Simulation summary

r²SCAN run on SrNiAuGa2 (P4/nmm) finished: colour parameter L* = 83, a* (CIELAB colour) = 4, CIE 1976 b* coordinate = 4, chroma C* = 6
r2SCAN+rVV10 run on tetragonal ordered SnTe₀.₈S₀.₂ (I4/mmm, no. 139) finished: real relative permittivity (n² − k²) at 633 nm = -13, imaginary relative permittivity (2nk) at 633 nm = 50
r²SCAN run on rhombohedral K₄BiIn₃O₈ (R-3m, no. 166) finished: electric field gradient (EFG) Vzz at bismuth nuclei = 6.69 ×10²¹ V/m², ηQ(Bi) = 0.00, abs(CQ) for Bi = 68.3 MHz, highest ν_NQR(Bi) = 11.4 MHz, electric field gradient (EFG) Vzz at indium nuclei = 6.66 ×10²¹ V/m², ηQ(In) = 0.31
r²SCAN run on Ir2SnSb (Pmc21) finished: nearest-neighbour Ir–Sb distance = 2.64 Å, nearest-neighbour Ir–Sn distance = 2.66 Å
HSE06 run on K3Tm2BiTe6 (C2/m) (remark: 4f levels left out) finished: calculated minimum direct band gap = 2.99 eV
r2SCAN+rVV10 run on FeNbSe2 (P21/c) finished: bulk modulus = 42 GPa
r²SCAN run on triclinic Li₈Nb₂O₉ (P-1, no. 2) finished: formation energy from the elements = -2.54 eV per atom
r²SCAN run on monoclinic Ag₂IrO₄ (C2/m, no. 12) finished: mean Bader basin volume V_Bader of Ag = 16.5 Å^3, mean Bader basin volume V_Bader of Ir = 11.4 Å^3, mean Bader basin volume V_Bader of O = 11.2 Å^3
r²SCAN run on RbTl4F12 (Im-3m) finished: density of states at the Fermi energy including spin-orbit interaction = 0.07 per eV per atom
HSE06 run on monoclinic Fe₃Co₂Ir₄ (C2/m, no. 12) finished: calculated energy gap = 0.00 eV
r²SCAN run on HfNbCuSi2 (C2/m) finished: density of states at the Fermi energy including spin-orbit interaction = 0.16 per eV per atom, cohesion energy calculated with SO coupling = 5.76 eV per atom
r²SCAN run on hexagonal Nb₂Co₃Zn (P6₃/mmc, no. 194) finished: Nb 4d PDOS per atom integrated over occupied states = 4.5, Nb 4d-band center vs. EF (occupied states) = -2.10 eV, Co 3d PDOS per atom integrated over occupied states = 7.7, Co 3d-band center vs. EF (occupied states) = -2.88 eV, Zn 3d PDOS per atom integrated over occupied states = 9.9, Zn 3d-band center vs. EF (occupied states) = -7.50 eV
r2SCAN+U run on triclinic LiCoP₂O₇ (P1, no. 1) finished: m*_DOS (electrons) = 11 m_e, electron effective density of states (Nc) at room temperature = 9.7e+20 cm⁻³, CB1–CB2 separation within the CBM spin channel = 0.03 eV, mh* = 6.4 m_e, density-of-states mass md* for holes = 6.8 m_e, hole effective density of states (Nv) at room temperature = 4.5e+20 cm⁻³
r²SCAN run on Ni2As (P4/nmm) (remark: elastically unstable) finished: elastic constant C11 = 208 GPa, elastic constant C12 = 143 GPa, elastic constant C13 = 140 GPa, elastic constant C33 = 291 GPa, elastic constant C44 = -57.5 GPa, elastic constant C66 = 39.3 GPa
r²SCAN run on orthorhombic Cu₂AsS₃ (Cmc2₁, no. 36) finished: mean Bader basin volume V_Bader of Cu = 13.5 Å^3, mean Bader basin volume V_Bader of As = 20.9 Å^3, mean Bader basin volume V_Bader of S = 23.4 Å^3
r²SCAN run on monoclinic WMo₂Ga₈ (C2/m, no. 12) finished: Bader partial charge averaged over W sites = -0.01 e, Bader partial charge averaged over Mo sites = 0.09 e, Bader partial charge averaged over Ga sites = -0.02 e